When the As$_\text{Si}$ defect in wurtzite silicon carbide is calculated with r2SCAN with HSE06 band edges (remark: further charges may be stable), the transition level above valence band (+1/0) is 3.12 eV and the transition level below conduction band (+1/0) is 0.05 eV. When SiC (4H, P63mc) is measured, the defect level below the conduction band is 127 meV (for As, donor, cubic site) and the defect level below the conduction band is 0.067 eV (for As, donor, hexagonal site, Hall effect).
We ran hybrid DFT (HSE06) on an ordered Sr$_{0.2}$Ca$_{0.8}$O(101) slab (C2/m) (outermost layer SrCa$_4$O$_5$, subsurface SrCa$_4$O$_5$, from the bulk band edges) and found that its electron affinity is -0.29 eV.
We ran hybrid DFT (HSE06) on the (01-1) surface of Y4Hf3O12 (P-1) (ending in 2 O over O, from the bulk band edges) and found that its electron affinity is 1.41 eV.
We ran DFT (r2SCAN) on the (10-10) surface of hexagonal WC (P-6m2) (ending in C over W) and found that its work function is 5.40 eV. As measured, WC (P-6m2) has a work function of 3.6 eV (298 K).
We ran DFT (r2SCAN) on the (010) facet of Zr8Co2IrCu (C222, no. 21) (half a plane of Zr termination above 2 Zr) and found that its work function is 3.23 eV.
We ran r2SCAN+rVV10 on a ZrHg$_3$S$_2$Cl$_6$(11$\bar{1}$) slab (P2$_1$/c) (outermost layer Hg, subsurface Cl) and found that its surface energy is 0.31 J/m2.
We ran r2SCAN with HSE06 band edges on the Be$_\text{B}$ defect in Ba$_7$ZrB$_6$O$_{18}$ (R$\bar{3}$) and found that its emission width at 300 K (electron capture at charge 0) is 0.75 eV.
We ran DFT (r2SCAN) on a TlMgCe(10$\bar{1}$1) slab (P$\bar{6}$2m) (outermost layer Ce, subsurface Mg) and found that its work function is 2.72 eV.